ordered Mg0.5Cd0.5O [Pmmn, #59] / HSE06 / lattice constant a: 3.122 Å / lattice constant b: 4.496 Å / lattice constant c: 6.405 Å / density: 6.232 g/cm³ / mean distance to the nearest neighbour: 2.146 Å / shortest distance between two atoms: 2.087 Å
Nb2Co3Cu [R-3m], neutral Co-on-Nb antisite, 24-atom cell / r2SCAN / spin polarisation near the Fermi level: -4.01 % / largest spin moment on one atom: 1.765 μB